Simulation summary

r²SCAN gives fcc Cu Σ5 (210)[001] symmetric tilt grain boundary with Mo segregant (on Cu sites, solute coverage 1.17 atoms/nm²) a min. Mo-Cu interatomic distance, d_min of 2.64 Å, a Q_Bader of solute Mo of 0.62 e and an additional expansion perpendicular to the boundary plane vs. the clean boundary of 0.06 Å.